Simulation summary

1. BaHfH6 (P2/c): r2SCAN shifted to the HSE06 gap real part of the refractive index for E ∥ b at 589 nm 2.19, index of refraction at 589 nm approximately perpendicular to the bc-plane 2.29, refractive index at 589 nm at 5° to the c axis 2.36
2. Pb2Cu2Br7 (C2/m): r2SCAN+rVV10 shifted to the HSE06 gap refractive index n at 13° from [100] (λ = 589 nm) 0.33, refractive index at 589 nm at 22° to the c axis 1.88, real part of the refractive index for E ∥ b at 589 nm 2.08
3. CaPtO3 (P6322): r2SCAN shifted to the HSE06 gap ordinary-ray index of refraction at a wavelength of 589 nm 2.11, RI at 589 nm (along c) 2.42
4. Ca3UO6 (tricalcium uranate) (P21/c): r2SCAN shifted to the HSE06 gap refractive index at 589 nm at 16° to the c axis 1.95, real part of the refractive index for E ∥ b at 589 nm 1.96, refractive index n at 18° from [100] (λ = 589 nm) 1.98
5. VW2Se2S4 (P3m1): r2SCAN+rVV10 shifted to the HSE06 gap ordinary-ray index of refraction at a wavelength of 589 nm 4.05, RI at 589 nm (along c) 3.12
6. Pb2YSbO6 (C2/m): r2SCAN shifted to the HSE06 gap + SOC refractive index at 589 nm at 46° to the c axis 2.38, real part of the refractive index for E ∥ b at 589 nm 2.39, refractive index n at 11° from [100] (λ = 589 nm) 2.40
7. SrCeS3 (Pnma): r2SCAN shifted to the HSE06 gap na(589 nm) 3.61, real part of the refractive index for E ∥ b at 589 nm 3.31, RI at 589 nm (along c) 3.48
8. SrMoAsO6 (P312): r2SCAN+U shifted to the HSE06 gap ordinary-ray index of refraction at a wavelength of 589 nm 2.26, RI at 589 nm (along c) 2.02
9. Bi4GeS7 (Cm): r2SCAN+rVV10 shifted to the HSE06 gap refractive index at 589 nm for light polarized nearly perpendicular to the ab plane 4.00, real part of the refractive index for E ∥ b at 589 nm 5.01, refractive index n at 7° from [100] (λ = 589 nm) 4.94
10. NaHCl2 (R-3m): r2SCAN shifted to the HSE06 gap ordinary-ray index of refraction at a wavelength of 589 nm 1.50, RI at 589 nm (along c) 1.75
11. ErHP4O12 (P21/c): r2SCAN shifted to the HSE06 gap real part of the refractive index for E ∥ b at 589 nm 1.58, refractive index n at 42° from [100] (λ = 589 nm) 1.59, refractive index at 589 nm at 31° to the c axis 1.60
12. Ba2FeF6 (Cmce): r2SCAN+U shifted to the HSE06 gap na(589 nm) 1.52, real part of the refractive index for E ∥ b at 589 nm 1.53, RI at 589 nm (along c) 1.53
13. KBi(SO4)Cl2 (P212121): r2SCAN shifted to the HSE06 gap + SOC na(589 nm) 1.81, real part of the refractive index for E ∥ b at 589 nm 1.86, RI at 589 nm (along c) 1.89
14. CrOF (P21/c): r2SCAN+U shifted to the HSE06 gap real part of the refractive index for E ∥ b at 589 nm 1.98, refractive index n at 28° from [100] (λ = 589 nm) 1.99, refractive index at 589 nm at 27° to the c axis 2.02
15. RuOCl2 (Immm): r2SCAN+rVV10 shifted to the HSE06 gap na(589 nm) 2.61, real part of the refractive index for E ∥ b at 589 nm 14.07, RI at 589 nm (along c) 2.41
16. C6H11N7O4 (P-1): r2SCAN+rVV10 shifted to the HSE06 gap refractive index n at 10° from [100] (λ = 589 nm) 1.51, refractive index at 589 nm for light polarized nearly perpendicular to the ab plane 1.89, principal refractive index at 589 nm (31° from b) 1.95
17. KPb2P5O15 (Pc): r2SCAN shifted to the HSE06 gap + SOC na(589 nm) 1.74, real part of the refractive index for E ∥ b at 589 nm 1.75, n(589 nm, E ⊥ ab) 1.75
18. K2IrF6 (potassium hexafluoroiridate(IV)) (P-3m1): r2SCAN shifted to the HSE06 gap ordinary-ray index of refraction at a wavelength of 589 nm 1.68, RI at 589 nm (along c) 1.58
19. Th(SO4)(TeO3) (P21/c): r2SCAN+rVV10 shifted to the HSE06 gap index of refraction at 589 nm approximately perpendicular to the bc-plane 1.87, real part of the refractive index for E ∥ b at 589 nm 1.92, refractive index at 589 nm at 5° to the c axis 1.97
20. C2H12B2N2 (P21/c): r2SCAN+rVV10 shifted to the HSE06 gap real part of the refractive index for E ∥ b at 589 nm 1.62, n(589 nm, E ⊥ ab) 1.64, na(589 nm) 1.65
21. KIrBeH6 (P312): r2SCAN shifted to the HSE06 gap ordinary-ray index of refraction at a wavelength of 589 nm 2.06, RI at 589 nm (along c) 1.86
22. C26H29HgNO3 (P1): r2SCAN+rVV10 shifted to the HSE06 gap principal refractive index at 589 nm (49° from b) 1.69, refractive index n at 45° from [100] (λ = 589 nm) 1.84, refractive index at 589 nm at 15° to the c axis 1.94
23. Ag2BeSnSe4 (I-4): r2SCAN+rVV10 shifted to the HSE06 gap ordinary-ray index of refraction at a wavelength of 589 nm 3.27, RI at 589 nm (along c) 3.22
24. K2TlNpO5 (Immm): r2SCAN shifted to the HSE06 gap + SOC na(589 nm) 2.08, real part of the refractive index for E ∥ b at 589 nm 2.11, RI at 589 nm (along c) 2.02